{"compound": "Al3YN4", "space_group": "Cm", "system": "palladium substituting for yttrium, ordered alloy", "method": "DFT (r2SCAN)", "shortest Pd–N bond length, q = -2 [angstrom]": 2.07, "palladium displacement from the lattice site in the -2 charge state [angstrom]": 0.54, "shortest Pd–N bond length, q = -3 [angstrom]": 2.10, "palladium displacement from the lattice site in the -3 charge state [angstrom]": 0.67}